{"compound": "α-cristobalite SiO2(101) with 4.9 single silanols per nm²", "system": "band of the O-H stretch of OH bonded to Hf (the 2nd highest in wavenumber of 3 such; one mode per cell) at the reacting site before the step Hf-O-H* + TiCl4 → Hf-O-TiCl3* + HCl (earlier: HfCl4 binds at O-H and loses Cl as HCl, then H2O replaces the grafted group's Cl with OH, releasing HCl (three times)), 1.6 nm² cell", "method": "r2SCAN+rVV10", "mean bond length ⟨r⟩ of the stretching bonds [Å]": 0.959, "Cartesian IFC between the bonded atoms in the bond direction [eV/Å²]": 51.2}
{"compound": "β-Si3N4(10-10) with surface densities of 4.5 nm⁻² for NH2 and 4.5 nm⁻² for NH", "system": "band of the free N-H stretch of hydrogen-bonded NH2 bonded to Hf and Si (one mode per cell) at the reacting site after the step N-H* + Hf(NMe2)4 → N-Hf(NMe2)3* + HNMe2, 1.3 nm² cell", "method": "r2SCAN+rVV10", "remark": "the product may have lower forms", "mean bond length ⟨r⟩ of the stretching bonds [Å]": 1.019, "Cartesian IFC between the bonded atoms in the bond direction [eV/Å²]": 39.2}